Crystal, Case, Functional, Remark, "Reaction energy for defect passivation using H2 molecules as source or sink of atoms, Fermi level at the middle of the amorphous InGaZnO4 band gap (exothermic negative) [eV]"
O vacancy with added H near the amorphous SiO2/amorphous InGaZnO4 interface, 6.3 Å into the amorphous InGaZnO4 from interface 2, HSE06, one site in one model; an unsure charge correction; a lower structure may be missing; the passivant doesn't stay bonded at the defect; not checked against measurements, -1.87